| formula | symmetry | theory | electronic band gap at room temperature from the r2SCAN meta-GGA [eV] | lab value |
|---|---|---|---|---|
| Cd2Ge2AsP3 | C2 | DFT (r2SCAN) | 0.83 | - |
| 1:2 ordered perovskite Ba$_3$MgNb$_2$O$_9$ | - | DFT (r2SCAN) | 2.77 | - |
| ZnAlON | Pmc21 | DFT (r2SCAN) | 2.09 | - |
| zinc-blende BAs | - | DFT (r2SCAN) | 1.26 | band gap 1.81 eV (cubic) |